Q: What does PBEsol give for La3PdZn [C2/m, #12]?
A: The lowest optical phonon frequency at Γ (imaginary shown as negative) is 34.31 cm-1.